Computed values

Compound  Symmetry  System  Method  Remark  Transverse strain (perpendicular to the load and to [010], at 22.5% tensile strain) [%]  Transverse strain (perpendicular to the load and to [010], at 25% tensile strain) [%]  Transverse strain (perpendicular to the load and to [010], at 27.5% tensile strain) [%]  Transverse strain (perpendicular to the load and to [010], at 30% tensile strain) [%]  Transverse strain (perpendicular to the load and to [010], at 32.5% tensile strain) [%]  Transverse strain (perpendicular to the load and to [010], at 35% tensile strain) [%]
palladium  Fm-3m  tensile loading in the [100] direction, uniaxial stress state  DFT (r2SCAN)  a lower, probably false magnetic state was set aside; past the first instability in r2SCAN  -5.7  -6.0  -6.2  -6.5  -6.7  -6.9